{"compound": "CuMnP2O8", "space_group": "No. 11", "system": "(011) facet, outermost layer O, subsurface Cu and O", "method": "r2SCAN meta-GGA", "moment within spheres of topmost atoms (Cu) [μB]": 0.63, "moment within spheres of topmost atoms (Mn) [μB]": 2.57}
{"compound": "C7H14AgF3O3S4Si", "space_group": "P21", "system": "(10-1) surface, ending in F over 2 H (out of H4F), half a plane of H2C4O2, O, H2F (out of H4F), SF, S, C and 2 H, from the bulk band edges", "method": "r²SCAN+rVV10", "ionization energy [eV]": 5.73}
{"compound": "L10 GaTi", "system": "(001) facet, outermost layer Ti, subsurface Ga and, on the other side, outermost layer Ga, subsurface Ti", "method": "r2SCAN meta-GGA", "mean surface energy [J/m²]": 2.40, "mean tensile surface stress averaged over directions [N/m]": 0.7}
{"compound": "UCoAs2", "space_group": "P4/nmm", "system": "(101) surface, ending in As over CoAs", "method": "r2SCAN meta-GGA", "surface energy [J/m2]": 1.22}
{"compound": "Sn3AlZr5", "space_group": "No. 193", "system": "(10-11) facet, outermost layer half a layer of Al, subsurface Zr", "method": "r2SCAN meta-GGA", "outer atoms move out from slab middle (Al) [Å]": 0.00}
{"compound": "4H-SiC", "system": "substitutional magnesium on the silicon site paired with substitutional nitrogen on the carbon site (MgSi–NC)", "method": "HSE06 hybrid DFT", "remark": "shallow levels aren't counted", "highest stable charge [e]": 1, "lowest stable charge [e]": -1}
{"compound": "Sr3ZnCoO6", "space_group": "C2/c", "system": "(001) surface, ending in Sr over O, from the bulk band edges", "method": "HSE06 hybrid DFT", "electron affinity [eV]": 2.11}
{"compound": "VOs", "space_group": "Pm-3m", "system": "(110) surface, ending in VOs over VOs", "method": "r2SCAN meta-GGA", "work function [eV]": 4.78}
{"compound": "α-WO3", "space_group": "No. 129", "system": "(111) facet, outermost layer half a layer of O, subsurface W, from the bulk band edges", "method": "HSE06 hybrid DFT", "ionization energy [eV]": 9.06}
{"compound": "C4H12CaO10", "space_group": "P-1", "system": "Cl on O's site, site 2i at 0.3 0.14 0.4", "method": "DD-RSH-CAM", "transition level above valence band (+1/-1) [eV]": 5.36, "transition level below conduction band (+1/-1) [eV]": 3.91}
{"compound": "VTi3N4", "space_group": "No. 65", "system": "(110) facet, outermost layer half a layer of TiV, subsurface 2 N", "method": "r2SCAN meta-GGA", "surface energy [J/m2]": 2.95}
{"compound": "DyNiP", "space_group": "P63/mmc", "system": "(10-10) surface, ending in half a plane of Dy over NiP", "method": "r2SCAN meta-GGA", "surface energy [J/m2]": 2.01}
{"compound": "IrS2", "space_group": "No. 62", "system": "interstitial hydrogen atom (H_i), growth conditions giving the lowest defect formation energy", "method": "r²SCAN with HSE06 band edges", "formation energy with Fermi level in mid gap [eV]": 0.85}
{"compound": "ZnNiBa", "space_group": "No. 129", "method": "r²SCAN+rVV10", "layer thickness between outermost nuclei [Å]": 4.81, "layer strain when freed [%]": -1.3, "layer spacing in the crystal [Å]": 8.04, "shortest contact between layers [Å]": 4.58}
{"compound": "Y2C3N6", "space_group": "No. 167", "system": "substitutional phosphorus on the nitrogen site (PN)", "method": "r²SCAN with HSE06 band edges", "remark": "further charges may be stable", "emission width at 300 K (electron capture at charge +1) [eV]": 0.61}
{"compound": "RhPS", "space_group": "No. 29", "system": "(100) facet, outermost layer PS, subsurface Rh", "method": "r2SCAN meta-GGA", "calculated gap at face [eV]": 0.38}
{"compound": "ZrY6O12", "space_group": "No. 148", "system": "(21-31) facet, outermost layer 3 O, subsurface O, from the bulk band edges", "method": "r2SCAN meta-GGA", "ionization energy [eV]": 6.04}
{"compound": "ScYBa3S6", "space_group": "No. 167", "system": "(11-20) facet, outermost layer 2 Ba, subsurface 2 S, from the bulk band edges", "method": "HSE06 hybrid DFT", "electron affinity [eV]": 1.58}
{"compound": "La3BiO7", "space_group": "Cmcm", "system": "(011) surface, ending in 2 O over O and 2 O, from the bulk band edges", "method": "r2SCAN meta-GGA", "ionization energy [eV]": 6.04}
{"compound": "GaSr2BaO4F", "space_group": "No. 140", "system": "barium vacancy defect (VBa)", "method": "r²SCAN with HSE06 band edges", "emission width at 300 K (electron capture at charge -1) [eV]": 0.69}
{"compound": "IrF4", "space_group": "No. 19", "system": "neutral fluorine vacancy defect (VF), Wyckoff position 4a at (0.03, 0.86, 0.74), F-rich limit", "method": "r2SCAN meta-GGA", "remark": "Another defect let the crystal relax to a form that is 10 meV per atom lower, so the crystal is unstable at 0 K, and these numbers are for the undistorted form", "formation energy [eV]": 3.15}
{"compound": "MoCu2Se4", "space_group": "No. 121", "method": "r²SCAN+rVV10", "layer thickness between outermost nuclei [Å]": 2.80, "layer strain when freed [%]": 0.0, "layer spacing in the crystal [Å]": 5.37, "shortest contact between layers [Å]": 3.75}
{"compound": "wurtzite GaN", "space_group": "P63mc", "system": "C on N's site next to Sn on Ga's site", "method": "HSE06 hybrid DFT", "binding energy (positive if they attract) (Fermi level at mid-gap) [eV]": 0.86, "binding energy (positive if they attract) (Fermi level at the conduction band's bottom) [eV]": 0.86, "binding energy (positive if they attract) (between neutral defects) [eV]": 3.27}
{"compound": "Sn4AuPd3La2", "space_group": "No. 115", "system": "(112) facet, outermost layer PdSn, subsurface La2PdAuSn2", "method": "r2SCAN meta-GGA", "surface energy [J/m2]": 0.93}